Computed values

| Compound | Symmetry | Theory | net magnetization [Bohr magnetons per atom] |
|---|---|---|---|
| lithium iron fluoride LiFeF4 | P-1, triclinic | r2SCAN+U | 0.3 |
| TlBiHg2S4 | P2/c | r2SCAN+rVV10 | 0.0 |
| tantalum tungsten molybdenum arsenide Ta3W5MoAs | P4/nmm, tetragonal | r2SCAN | 0.0 |
| Cs2AgBiCl6 | P4/mmm | HSEsol | 0.0 |